First-principles data

At the r2SCAN+rVV10 level, Al-substituted rutile TiO2 (16-f.u. supercell, 2 Al_Ti, 1 oxygen vacancy) (most stable candidate in the search, (101) layer of P1 symmetry locked in plane to the SnO2 lattice) (remark: not checked against measurements; the rutile cell can't hold a distortion that may lower it; for one orientation of the dopants) shows an effective coordination number (ECoN) of Ti of 5.1, a maximum Ti displacement from the ideal position of 0.45 Å and a maximum O displacement from the ideal position of 0.17 Å.
According to r2SCAN+rVV10//rev-vdW-DF2, tetragonal Nb3P (P42/n) (remark: not checked against measurements) has a ΔH_f(298 K) from Nb(s) and P(s, black), harmonic approximation of -0.740 eV per atom.
At the one-shot HSE06 on r2SCAN+rVV10 orbitals and geometries level, a slab model of the tetragonal Hf0.5Zr0.5O2 (001) surface (P42/nmc, free-standing, 6 cation layers) (planes indexed in a 3.6 × 3.6 × 5.2 Å lattice, alternating hafnium and zirconium planes, NH replacing oxygen at 1 site(s) per 26 Å² on each face) (remark: not checked against measurements; sensitive to the arrangement of H) shows an ionisation energy change ΔIE from the bare film (bulk band-edge reference, two-face average) of -0.99 eV.
At the r2SCAN on HSE06 geometries level, a vacancy of In next to interstitial H in InGaZnO4 (P2/m) (Ga and Zn ordered in rows, charge -1, spin 1/2, on the In site with 6 O at a mean 2.19 Å, about Cs symmetry) shows a summed spin population Σρ(Ga) of 0.00 electrons, a summed spin population Σρ(H) of 0.00 electrons, a summed spin population Σρ(In) of -0.01 electrons, a summed spin population Σρ(O) of 0.99 electrons and a summed spin population Σρ(Zn) of 0.03 electrons.
According to harmonic transition-state theory on RPBE//rev-vdW-DF2, the reaction NbBr5* + Si* → NbBr4* + SiBr* on Si-terminated NbSi2(10-12) (remark: further bonds break past the saddle) has a log₁₀(k_1/s⁻¹), forward step, per site with θ = 1 for each adsorbed reactant, T = 200 °C of 7.4, a log₁₀(k_1/s⁻¹), forward step, per site with θ = 1 for each adsorbed reactant, T = 300 °C of 8.3, a log₁₀(k_1/s⁻¹), forward step, per site with θ = 1 for each adsorbed reactant, T = 400 °C of 9.0 and a log10 of the reverse rate constant in s⁻¹ at 300 °C, per site at unit coverages of -0.6.
At the LC-ωPBE-D3(BJ)/SMD//B3LYP-D4 level, the transformation of H2O plus SiF(OH)(OSiH3)2 into SiH3(OH) plus SiF(OH)2(OSiH3) under aqueous conditions (solutes in molecular (undissociated) form, 1 M in pure water, implicit solvation only) (remark: checked against only a few measurements) shows a reaction free energy at 25 °C of 7.0 kJ mol⁻¹.
At the DFT (PBEsol) level, the Σ5 (310)[001] symmetric tilt grain boundary in rock-salt ZrN (remark: not checked against measurements) shows a grain boundary energy per unit area of 2.136 J/m².
At the detailed balance with unit sticking on optB88-vdW//rev-vdW-DF2 level, the CH2CO/Co(0001) adsorption system (remark: the same calculation in rev-vdW-DF2 missed its lab check on binding energies) shows a log10 of the rate constant for desorption in s⁻¹ at 200 °C of 3.6, a log10 of the rate constant for desorption in s⁻¹ at 300 °C of 6.0 and a log10 of the rate constant for desorption in s⁻¹ at 400 °C of 7.6.
According to r2SCAN meta-GGA, InAs:Se (F-43m, N_Se = 6.6×10²⁰ cm⁻³, 3.7% of As sites) (ordered doping with neutral centers, lattice parameters constrained to undoped r2SCAN+rVV10 values, excluding spin-orbit coupling) (remark: the same calculation in HSE06 missed its lab check) has a calculated band gap change of the undoped host at the same electron concentration in a jellium background of -0.009 eV.
At the transition-state theory on rev-vdW-DF2//r2SCAN+rVV10 level, the reaction Hf-O-H* + AlMe3 → Hf-O-AlMe2* + CH4 (next cycle's ligand exchange; following O-H* + HfCl4 → O-HfCl3* + HCl and then O-HfCl3* + H2O → O-HfCl2(OH)* + HCl and then O-HfCl2(OH)* + H2O → O-HfCl(OH)2* + HCl and then O-HfCl(OH)2* + H2O → O-Hf(OH)3* + HCl; the grafted Hf is bonded to one O and one OH of the surface) on α-cristobalite SiO2(101) surface with a single-silanol density of 4.9 nm⁻² (slab model with a 1.63 nm² lateral cell) (remark: r2SCAN+rVV10 missed its lab check on barriers) shows a log rate (base 10, s⁻¹ per free site) with the gas at 1 Torr as the initial state, at 400 °C of 4.6, a log10(k/s⁻¹) from the adsorbed state at 100 °C of 5.9, a log10(k/s⁻¹) from the adsorbed state at 200 °C of 7.3, a log10(k/s⁻¹) from the adsorbed state at 300 °C of 8.3 and a log10(k/s⁻¹) from the adsorbed state at 400 °C of 9.0.
According to r2SCAN meta-GGA, B at the Σ9 (114)[1-10] symmetric tilt grain boundary in bcc W (most stable interstitial site, one solute atom per 0.85 nm²) (remark: this method missed its lab check) has a segregation energy with respect to the interstitial solute in bulk W (negative if bound) of -4.23 eV.
According to r2SCAN+rVV10, Hf(NEtMe)4 adsorbed on bare α-MoO3(010) (coverage 0.77 per nm², intact) (remark: not checked against measurements; the gap nearly closes, so it's sensitive to the cell and method) has an E_slab+ads − E_slab − E_ads,free of -1.81 eV.
At the DFT-LDA level, Sr-Ti codoped zincblende GaN with 8.33% and 8.33% of the cations replaced, respectively (relaxed lattice parameters and positions (zero stress), one Ga40Sr4Ti4N48 SQS, no configurational averaging) (remark: not checked against measurements) shows a lattice constant a of 4.542 Å.
According to HSE06 hybrid DFT, wurtzite GaN alloyed with Dy at 4.17% of the cation sites (relaxed lattice parameters and positions (zero stress), one Ga46Dy2N48 SQS, no configurational averaging) (remark: the same calculation in r2SCAN+rVV10 missed its lab check) has an ε_∞ perpendicular to c of 5.18 and an electronic contribution-only relative permittivity ε_∞,33, 3 ∥ c of 5.31.
At the r2SCAN on r2SCAN+rVV10 geometries level, an O atom (in CH3O2S; bonded to S, and to Ru of the surface; one of 2 alike) of reacted MeSO3H (split into CH3O2S (on Ru) and OH (on Ru)) on adsorbate-free Ru(0001) (surface coverage 0.99 nm⁻²) (remark: other products may be lower) shows a ground-state Bader charge of O of -1.24 e, a Bader charge on core-ionised O, counting the hole's positive charge of -0.78 e and a screening electrons gained by the adsorbate with the core hole (Bader count, which overstates charge transfer) of 0.64.
At the ωB97M-V/C-PCM//B3LYP-D4 level, the cleavage of the Ge–Si bond by HF in water for the GeH(SiH3)2-SiH3 cluster model of SiGe (extra explicit H2O: 3, etchant: 1 mol/L, pathway: direct, no adduct) (remark: this method missed its lab check) shows a Gibbs free energy of association of the separated reactants into the reactant complex at 25 °C of 38.0 kJ mol⁻¹, a Gibbs energy of activation Δ‡G with respect to the separate reactants (Ge-F forms as Ge-Si breaks, transfer of 4 H, T = 25 °C) of 198.6 kJ mol⁻¹ and a product-complex free energy at 25 °C, referenced to the free reactants of 28.7 kJ mol⁻¹.
At the LAK on r2SCAN geometries level, ZnO (P63mc) with Se on 2.78% of the O sites (1.2×10²¹ cm⁻³) (periodic array of neutral dopants, at the undoped r2SCAN lattice, no spin-orbit coupling) (remark: not checked against measurements) shows a dopant-induced VB edge shift (host-core reference) of 0.221 eV, a remaining spectral weight at the top of the valence band of 51 %, a percentage contribution of selenium to the valence band maximum (VBM) of 18 %, a doping-induced conduction band edge shift (aligned at the host cores) of 0.102 eV, a Bloch spectral weight of the CB edge of 96 % and a fraction of the conduction band edge state on selenium of 1.3 %.
According to vdW-DF2, CH2 adsorbed on the clean Rh(111) surface (coverage 1.01 per nm², reacted: split into CH (on Rh) and H (on Rh), 1 C-H bond opened) (remark: the same calculation in r2SCAN+rVV10 missed its lab check; other products may be lower) has a reactive adsorption energy relative to the gas-phase molecule (negative = exothermic) of -3.96 eV.
According to r2SCAN-D4//ωB97X-D3(BJ), gas-phase negative ion formation via e⁻ + AlCl2(NiPr2) → AlCl(NiPr2)⁻ + Cl (remark: not checked against measurements) has a thermochemical threshold E_th(0 K) of 3.47 eV.
According to ωB97X-D3(BJ), gaseous Cu(CO)⁻ (singlet, in loosely held pieces, anion of: carbonylcopper) (remark: a ground state's spin is unsure) has a ZPVE of 0.145 eV.
At the r2SCAN+rVV10 level, the etch step (*Ge)2(*SiH)GeF + HF(g) + H2O(g) → (*Ge)2GeF2 + *SiH2 + H2O(g) (HF breaking the Ge-Si dimer bond, with H2O as the proton's relay) on Si0.5Ge0.5(100)-(2×1), with one H on each dimer atom (periodic surface cell, 1.22 nm² in area) (remark: this method missed its lab check on barriers; one random arrangement of the alloy) shows an activation energy from the adsorbed state of 1.48 eV, a transition-state energy relative to the separated reactants of 0.48 eV and a transition-state energy relative to the adsorbed products of 1.63 eV.
According to r2SCAN meta-GGA, InGaZnO4 (R3m) with Si on 25% of the In sites (3.1×10²¹ cm⁻³) (crystal with Ga and Zn in separate layers, periodic array of neutral dopants, at the undoped r2SCAN lattice, no spin-orbit coupling) (remark: not checked against measurements) has a dopant-induced VB edge shift (host-core reference) of 0.089 eV, a remaining spectral weight at the top of the valence band of 93 %, a percentage contribution of silicon to the valence band maximum (VBM) of 0.0 %, a doping-induced conduction band edge shift (aligned at the host cores) of -0.206 eV, a Bloch spectral weight of the CB edge of 94 % and a fraction of the conduction band edge state on silicon of 3.6 %.
According to LC-ωPBE-D3(BJ)/SMD//B3LYP-D4, the aqueous cleavage of the Si-O bond of Si(OH)3-OZr(OH)3 (a cluster model of a silicate of Zr) by F⁻ (3 further explicit waters, etchant at 1 mol/L, associative path) (remark: this method missed its lab check; the metal has fewer neighbors than in many solids, so may react far more easily than its film; the metal may hold too few waters; forms with a further bridge, which can be much lower, were left out) has a free energy of activation ΔG_act (25 °C, max. rise from reactants or any prior minimum) of 74.0 kJ mol⁻¹ and a per-bond log10 TST rate (rate in s⁻¹) for 1 M etchant at T = 25 °C of -0.2.
At the optB88-vdW//rev-vdW-DF2 level, the reaction MoO2(acac)2(g) + 7/4 CO(g) → Mo(s) + 7/4 CH3CHCHC(CH3)O(g) + 3 CO2(g) (acac: acetylacetonate) (remark: this method missed its lab check, putting depositions too far uphill) shows a reaction energy without zero-point or thermal corrections of 0.66 eV, a ΔG_rxn (200 °C, each gas at 1 bar) of -0.81 eV, a ΔG_rxn (300 °C, each gas at 1 bar) of -1.11 eV and a ΔG_rxn (400 °C, each gas at 1 bar) of -1.41 eV.